Task: estimate the PBEsol result for TaNbCN (P3m1).
Answer: lowest optical phonon frequency at Γ (imaginary shown as negative) 92.96 cm⁻¹